Computed values

According to r²SCAN+D4, C3H3S2Cl (Cmcm) has a magnetic moment of 0.00 μ_B/atom. According to r2SCAN, LiIrPbH6 (F-43m) has a magnetic moment of 0.00 μ_B/atom. According to r2SCAN, Mg2SbN3 (Cm) has a magnetic moment of 0.00 μ_B/atom. According to PBE, Ir4V (I4/m) has a magnetic moment of 0.00 μ_B/atom. According to r2SCAN, Ni2SrAsP (P4/nmm) has a magnetic moment of 0.00 μ_B/atom. At the r2SCAN level, NbRhIr2 (P4/mmm) shows a magnetic moment of 0.00 μ_B/atom. According to r²SCAN+D4, guanajuatite (bismuth selenide) has a magnetic moment of 0.00 μ_B/atom. At the rev-vdW-DF2 level, lead(II) oxide (I4/mmm) shows a magnetic moment of 0.00 μ_B/atom. At the PBE level, CrBSe3 (P63/m) shows a magnetic moment of 0.00 μ_B/atom. According to r²SCAN+rVV10, Fe2BiTlO5 (P4/mmm) has a magnetic moment of 0.00 μ_B/atom. At the r²SCAN+rVV10 level, ZnRb3Cl5 (Fm-3m) shows a magnetic moment of 0.00 μ_B/atom. At the r²SCANh level, calcium silicon nitride (Ima2) shows a magnetic moment of 0.00 μ_B/atom. At the HSEsol level, AgYSrSe3 (Cmcm) shows a magnetic moment of 0.00 μ_B/atom. According to r²SCAN+U, CsCoFeO4 (I-4) has a magnetic moment of 0.00 μ_B/atom. At the r2SCAN level, TiMnPt (P21/m) shows a magnetic moment of 0.00 μ_B/atom. According to r²SCAN+rVV10, GaKGeS4 (C2) has a magnetic moment of 0.00 μ_B/atom. According to optB86b-vdW, PdSe6Br2 (P-1) has a magnetic moment of 0.00 μ_B/atom. According to r²SCAN+rVV10, ThRbSbSe (R3m) has a magnetic moment of 0.00 μ_B/atom. At the r2SCAN level, MgAu2Sn3Bi3 (R3m) shows a magnetic moment of 0.00 μ_B/atom. At the PBE level, sodium borohydride (P-43m) shows a magnetic moment of 0.00 μ_B/atom. According to r2SCAN, SnGaEuH (P3m1) (remark: the magnetic order is undecided) has a magnetic moment of 1.75 μ_B/atom. At the r2SCAN level, LaTcO2N (Pnma) shows a magnetic moment of 0.00 μ_B/atom. According to r2SCAN, Ta3B4 (Immm) has a magnetic moment of 0.00 μ_B/atom. According to r2SCAN, Tl3Pd2IrY3 (P-62m) has a magnetic moment of 0.00 μ_B/atom.